First-principles data

We ran DFT (r2SCAN) on an O atom (bonded to 2 In and 1 Ga; 2.58 Å from the defect) at interstitial H (charge +1; as a hydroxyl; nearest metals In at 2.6 Å, Ga at 2.6 Å, In at 2.7 Å, In at 2.8 Å and In at 3.5 Å) in a-InGaO (In:Ga = 2:1) (remark: such values missed their lab check; a learned potential made the glass) and found that its electric quadrupole coupling constant C_Q of the O-17 nucleus is 3.60 MHz and its quadrupolar asymmetry parameter η_Q is 0.47.
When Al on Mg's site next to Ga on Mg's site in MgO (space group Fm-3m) (charge 0) is calculated with DFT (r2SCAN) (remark: such values missed their lab check, which had only other elements), the average change in magnesium 2p binding energy from its perfect-crystal value for 3 atoms 3.9 Å from the defect center (initial-state approximation) is 0.01 eV, the initial-state chemical shift of the magnesium 2p binding energy for one atom 4.5 Å from the centre of the defect, referenced to the perfect lattice is 0.01 eV and the initial-state chemical shift of the magnesium 2p binding energy for one atom 5.4 Å from the centre of the defect, referenced to the perfect lattice is -0.37 eV.
We ran r2SCAN-D4//ωB97X-D3(BJ) on the gas-phase dissociative ionization e⁻ + MnCp(CO)(SMe2) → Mn(CO)(SMe2) + Cp⁺ + 2 e⁻ (remark: not checked against measurements) and found that its thermochemical threshold at 0 K is 11.89 eV.
We ran HSE06 on r2SCAN+rVV10 geometries on wurtzite Al0.75Sc0.25N in which Hf replaces 4.17% of the cations and C replaces 4.17% of the anions (stress-free, one quasi-random Al34Sc12Hf2C2N46 cell, lowest unconstrained path found for polarization reversal in 48 formula units) (remark: not checked against measurements) and found that its energy barrier for polarization reversal is 58.4 meV per formula unit.
When one H atom captured by the N monovacancy in tetragonal Ta4N5 (space group I4/m, tetragonal) (the lowest of the inequivalent N sites, H next to 5 Ta) is calculated with r2SCAN+rVV10 on rescaled r2SCAN geometries (remark: not checked against measurements), the interstitial H–vacancy binding energy without zero-point correction (positive = attractive) is 1.44 eV and the zero-point-corrected vacancy binding energy E_bind of interstitial H (ZPE from r2SCAN, positive when binding is favorable) is 1.58 eV.
We ran DFT (r2SCAN) on a Zn atom (bonded to 4 O; 2.38 Å from the defect) at an O vacancy holding two H (charge +2; as one H on metal and a hydroxyl; the missing O was bonded to 2 Ga and 1 Zn; nearest metals Ga at 1.8 Å, Zn at 2.2 Å, Ga at 2.9 Å, Zn at 3.1 Å and Ga at 3.2 Å) in amorphous Ga-Zn oxide (Ga:Zn = 1:1) (remark: not checked against measurements; a learned potential made the glass; without the cell's charged background, about 0.2 eV higher per unit of positive charge; with the core hole its sign may differ) and found that its Zn 1s binding energy shift in the initial-state approximation, relative to the Zn mean in the pristine film is 0.50 eV and its change in the atom's initial-state Zn 1s binding energy on introducing the defect is 0.33 eV.
We ran rev-vdW-DF2//r2SCAN+rVV10 on the reaction AlCl3(g) + H* → AlCl2* + HCl(g) (exchange with a surface group; the molecule's Cl atom bonds to the surface group's H atom, and the rest of the molecule stays on the surface) at a surface N atom on H-covered InN(000-1) (H on three top atoms in four, 1.30 nm² cell) (remark: not checked against measurements) and found that its transition-state energy relative to the adsorbed state is 2.75 eV, its E_TS − E(separated reactants) is -0.67 eV, its reverse barrier from an intermediate is 0.52 eV and its E_a,overall incl. desorption (largest energy increase from any state to a later one) is 2.96 eV.
We ran DFT (r2SCAN) on an N vacancy with added 2 F near the interface of Al2O3 on GaN(0001) (0.9 Å into the GaN from interface 2, the N face, (000-1), of GaN against Al2O3) (remark: one site in one model; shallow levels aren't counted; includes a wider rearrangement of the stack; its depth differs with its charge) and found that its lowest-energy charge state over the entire GaN bandgap is 1 e.
When iPrOH adsorbed on hydroxylated monoclinic HfO2(-111), with 2.3 terminal OH, 2.3 bridging OH and 2.3 H2O per nm² (coverage 0.76 per nm², intact) is calculated with r2SCAN+rVV10, the shortest interfacial O-Hf bond, adsorbate O to substrate Hf is 2.31 angstrom, the shortest O-H···O hydrogen bond length, from the adsorbate's H to the acceptor is 1.75 angstrom, the largest Δd(O-H) on adsorption is 0.024 angstrom and the largest Δd(C-O) on adsorption is 0.023 angstrom.
When the band of the symmetric N-H stretch of weakly hydrogen-bonded NH2 bonded to Hf and Si (one mode per cell) at the reacting site after the step N-H* + HfBr4 → N-HfBr3* + HBr on β-Si3N4(0001) with surface densities of 6.0 nm⁻² for NH2 and 6.0 nm⁻² for NH (1.5 nm² cell) is calculated with rev-vdW-DF2 (remark: such values missed their lab check in r2SCAN+rVV10; the product may have lower forms), the harmonic vibrational frequency is 3320 cm^-1.
When a complex of F incorporated on the O sublattice and Y incorporated on the Ge sublattice in α-quartz GeO2 (space group P3121, trigonal) (charge +1, spin 1/2, about C1 symmetry, nucleus: F with 1 Ge at 1.82 Å and 1 Y at 2.19 Å, part of the defect, 2.94 Å from the atom with the most spin) is calculated with hybrid DFT (HSE06) (remark: in a test radical the isotropic part was over 25% off the all-electron value), the isotropic part of the fluorine-19 hyperfine coupling is -4.28 MHz and the axial component b of the fluorine-19 hyperfine interaction (A∥ = a_iso + 2b) is 2.17 MHz.
We ran RPBE//rev-vdW-DF2 on the reaction Al(C2H5)(Cp)* → Al(C2H5)* + (Cp)* on Al-terminated NiAl(100) (remark: this method puts whole depositions too far uphill; an adsorbate's ring lies on the surface, and has nearly left its metal) and found that its ΔE_r (each adsorbed species calculated separately) is -1.35 eV.
When the band of the rock of CH3 bonded to C (mixed with the antisymmetric Hf-O stretch of O bonded to C and Hf; the 4th highest in wavenumber of 5 such; one mode per cell) at the reacting site after the step O-H* + Hf(OiPr)4 → O-Hf(OiPr)3* + iPrOH on (101) surface of α-cristobalite SiO2 with 4.9 Q³ silanols/nm² (1.6 nm² cell) is calculated with rev-vdW-DF2 (remark: not checked against measurements; the product may have lower forms), the IR band intensity per simulation cell (electric field along the surface normal) is 5.0 km/mol.
We ran HSE06 ΔSCF on r2SCAN geometries on an O atom (neighbours Ga at 1.93 Å (which has 5 O), In at 2.18 Å (6 O), In at 2.20 Å (6 O), In at 2.23 Å (5 O); 3.97 Å from the defect) at an O vacancy with one H 2.0 Å away (charge -1; as H on metal; the missing O was bonded to 3 In; the metals nearest to the vacant site are In at 1.7 Å, In at 1.7 Å, In at 2.2 Å, Ga at 3.6 Å and Ga at 3.6 Å) in amorphous In-Ga-Zn-O (In:Ga:Zn = 3:1:2) (remark: not checked against measurements; a learned potential made the glass; metals trap two of the electrons, and in HSE06 such forms are almost never as stable as charge +1; without the cell's charged background, about 0.2 eV higher per unit of positive charge) and found that its oxygen 1s core-level binding energy minus its mean value in the film without defects is -0.36 eV.
When a freestanding 0.75 nm thick membrane with (101) surface orientation, made of tetragonal CuAl2 (space group I4/mcm, tetragonal) (12 atomic layers, both faces Al-terminated and cut 0.34 Å above the next Cu layer, with 4.3 N atoms/nm² adsorbed in an ordered layer on the top face, 300 K, current along [1-1-1]) is calculated with DFT (r2SCAN) (remark: not checked against measurements; partly reconstructed from the ideal cut), the Sharvin conductance per unit width is 4.10 G₀/nm, the area-specific ballistic conductance G_bal/A is 0.424 ×10¹⁵ S/m², the conductance per unit cross section relative to bulk in the ballistic limit is 0.444, the conductivity relative to bulk at the same constant relaxation time is 0.298 and the ballistic conductance ratio G/G_clean (same crystallographic direction) is 0.658.
We ran harmonic transition-state theory on RPBE//rev-vdW-DF2 on the bond-breaking step RuCl4* → RuCl3* + chlorine adatom on ruthenium (0001) with a preadsorbed CO density of 7.9 nm⁻² (1.02 nm² cell) (remark: may be too fast, as any rise to the separated fragments isn't counted) and found that its log10 of the forward rate constant in s⁻¹ at 200 °C is 13.0, its log10 of the forward rate constant in s⁻¹ at 300 °C is 13.1, its log10 of the forward rate constant in s⁻¹ at 400 °C is 13.1 and its decadic logarithm of the reactive sticking coefficient at 300 °C in the absence of blocking by the layer is -6.0.
When a-In-Sn-Zn-O (In:Sn:Zn = 4:1:1) containing an H_i defect (charge +1, as a hydroxyl whose O is bonded to In at 2.15 Å, In at 2.29 Å, In at 2.32 Å, with the next O 1.77 Å from H) is calculated with DFT (r2SCAN) (remark: a learned potential made the glass; this method's wavenumbers just missed their lab check), the harmonic ν(O-H) is 3275 cm^-1, the O-H bond length is 0.986 angstrom and the Bader net charge on hydrogen is 0.60 e.
When a C atom (in C3H9Si; bonded to 3 H and Si; one of 3 alike) of reacted SiHMe3 (split into C3H9Si (on Pt) and H (on Pt)) on clean (111) surface of platinum (coverage 0.94 per nm²) is calculated with RPBE ΔSCF on r2SCAN+rVV10 geometries (remark: its lab check passed, but had no case like this; other products may be lower), the C 1s binding energy (referenced to the Fermi level, calibrated to one measured line) is 283.08 eV.
When an O atom (bonded to 1 In and 2 Ga; 3.91 Å from the defect) at interstitial H (charge -1; as a hydroxyl; nearest metals Ga at 2.4 Å, Zn at 2.4 Å, In at 2.5 Å, In at 2.8 Å and Ga at 3.3 Å) in a-InGaZnO4 obtained at a quenching rate of 3 K ps⁻¹ is calculated with DFT (r2SCAN) (remark: such values missed their lab check; a learned potential made the glass; it may ionize in a larger cell; metals trap two of the electrons, and in HSE06 such forms are almost never as stable as charge +1; includes a lasting rearrangement of the glass; the sign means little, as η is near 1), the electric quadrupole coupling constant C_Q of the O-17 nucleus is -4.11 MHz and the quadrupolar asymmetry parameter η_Q is 0.99.
When layered hexagonal phase of ZnO containing lithium at 4.17% and scandium at 4.17% of the cation sites, constrained to stay flat (stress-free, one quasi-random Zn44Li2Sc2O48 cell) is calculated with r2SCAN+rVV10 (remark: not checked against measurements), the relative energy (wurtzite phase = 0) is 79.9 meV per formula unit.
We ran DFT-PBEsol on the band of the twist of SiH2 bonded to C and Si (mixed with the antisymmetric Si-C stretch of C bonded to four Si; one mode per cell) at the reacting site after the step Si2H6(g) → Si2H5* + H* (at the two atoms of one dimer (bare Si and bare C)) on pristine Si(001)(2×1) (2.4 nm² cell) (remark: the product may have lower forms) and found that its harmonic vibrational frequency is 729 cm^-1.
We ran RPBE on r2SCAN geometries on Sb diffusion via vacancies in cubic NbC (space group Fm-3m, cubic) (on Nb's site, paired with a vacancy of Nb) (remark: not checked against measurements; the ideal crystal is unstable in this method) and found that its solute–vacancy binding energy (positive = attractive) is 0.06 eV.
We ran RPBE//rev-vdW-DF2 on the reaction SiH3Cl* → SiH3* + Cl* on Si-terminated tetragonal MoSi2(112) precovered with 2.4 (CH3)3CN per nm² (1.65 nm² cell) (remark: the barrier may be too low, as DFT didn't follow the whole path; the reactant is unbound in this method, so this means little) and found that its energy barrier for the surface reaction from the adsorbed initial state is 1.66 eV.
We ran HSE06 ΔSCF on r2SCAN geometries on a complex of Zn incorporated on the Ga sublattice and an As-site vacancy in zincblende GaAs (charge +2, atom: Zn with 3 As at 2.38 Å, part of the defect) (remark: such values missed their lab check, which had only other elements; one k-point can split like atoms by about 0.3 eV) and found that its Zn 2p XPS chemical shift vs. Zn on the Ga site (q = -1) is 1.26 eV.